an O vacancy with 2 added H near the a-SiO2/a-InGaZnO4 interface (model 2) (d_int = 6.6 Å (in a-InGaZnO4, from interface #1)) was studied in hybrid DFT (HSE06) (remark: one site in one model; shallow levels aren't counted; the passivant doesn't stay bonded at the defect; includes a wider rearrangement of the stack), where its charge state stable throughout the band gap of amorphous InGaZnO4 equals 4 e.

V_O defect in the interface region of a-Al2O3 on a-InGaZnO4 (d_int = 0.6 Å (in a-Al2O3, from interface #1)) was studied in TASK (remark: one site in one model; shallow levels aren't counted; a lower structure may be missing), where its charge state stable throughout the band gap of amorphous InGaZnO4 equals 2 e.

Within HISS, V_O with added F near the a-HfO2/a-InGaZnO4 interface (d_int = 1.9 Å (in a-HfO2, from interface #1)) (remark: one site in one model; shallow levels aren't counted) is found to have a charge state stable throughout the band gap of amorphous InGaZnO4 of 1 e.